First-principles data

When Hf3K4N16Ti9 (Pm) is calculated with DFT (r2SCAN), the density is 5.95 g/cm³, the energy above competing phases is 49 meV/atom, the cohesive energy is 5.97 eV/atom and the states at Fermi level is 0.25 per eV per atom.